Calculated properties

When gaseous WCl5(NHtBu)⁺ (doublet, cation of: (tert-butylamido)pentachlorotungsten) is calculated with ωB97X-D3(BJ) (remark: the ion is at best metastable), the shortest distance from the central tungsten atom to a ligand chlorine atom is 2.198 Å, the max. central atom-ligand distance d(W-Cl) is 2.262 Å, the r(W-N) is 2.203 Å, the minimum Cl-W-Cl angle is 89 deg, the maximum Cl–W–Cl valence angle is 167 deg and the smallest Cl–W–N bond angle is 80 deg.